First-principles data

When an F atom (bonded to Hf of the surface) of intact adsorbed ClF3 on hydroxylated monoclinic HfO2(-111), with 2.3 terminal OH and 2.3 bridging OH per nm² (coverage 0.76 per nm²) is calculated with PBEsol ΔSCF on r2SCAN+rVV10 geometries (remark: its lab check passed, but had no case like this; partly dissociated, with a bond stretched by over 18%; at best metastable, as a reacted form is lower; less sure, as electrons probably drifted into a level that the hole pulls down), the core-level F 1s binding energy (from the vacuum level of the adsorbate-free surface, calibrated to one measured line) is 689.50 eV.
When a surface F atom (bonded to Al; accepting an H bond from Br; 0.4 Å above the adsorbate-free surface's top heavy atom) beside intact adsorbed HBr on F-terminated amorphous Al2O3 (7.2 F nm⁻²) (surface concentration Γ = 0.90 nm⁻²) is calculated with HSE06 ΔSCF on r2SCAN+rVV10 geometries (remark: its lab check passed, but had no case like this; one small patch, and a learned potential made the glass; the surface is metastable, as it has a lower form; a bond of the surface opens), the core-level F 1s binding energy (from the vacuum level of the adsorbate-free surface, calibrated to one measured line) is 691.76 eV.
When an F atom (in FS; bonded to S) of reacted SF4 (split into FS (on Si) and 3 × F (on Si)) on clean Si(100)-p(2×2) surface with asymmetric dimers (surface concentration Γ = 0.85 nm⁻²) is calculated with r2SCAN ΔSCF on r2SCAN+rVV10 geometries (remark: its lab check passed, but had no case like this; other products may be lower; less sure, as electrons probably drifted into a level that the hole pulls down), the core-level F 1s binding energy (from the vacuum level of the adsorbate-free surface, calibrated to one measured line) is 689.96 eV.